Computed values

When AsFe4InZr2 [R-3m, No. 166] (using the Ti2Fe4InAs cell parameters) is calculated with PBE (remark: doubtful: the gap is so narrow that the bands may be crossed or inverted), the computed electronic band gap is 0.04 eV.

We ran rVV10 on C5Hf2Si4 [R-3m, No. 166] and found that its mean atomic volume is 12.0 Å³ per atom.

We ran PBEsol on GeSi3TaTi3 [Pm, No. 6] and found that its mean atomic volume is 14.9 Å³ per atom.

We ran r2SCAN on LaPbAlTiO6 [P4/nmm] and found that its formation energy per atom is -3.10 eV/atom.

We ran r2SCAN+rVV10 on open-framework Si (Si24) [Cmcm, No. 63] and found that its direction-averaged hole mass mh (harmonic mean) is 0.295 m_e. Experimentally, Si (Fd-3m) has a hole mass of 0.49 m_e (300 K).

We ran r2SCAN on CaCsHfNbO6 [F-43m, No. 216] and found that its electron band mass is 0.54 m_e.

We ran PBE on Hf2ZrCN2 [C2] (+2.4% biaxial strain in the (001) plane) and found that its mean atomic volume is 12.5 Å³ per atom.

We ran PBE+D3(BJ) on GeS3SeZr [P3m1, No. 156] and found that its crystal density is 4.435 g cm⁻³, its nearest-neighbor distance averaged over all atoms is 2.513 Å, its lattice parameter a is 3.545 Å, its lattice parameter c is 11.66 Å and its average nearest-neighbor distance at the 6-coordinate Zr site is 2.594 Å.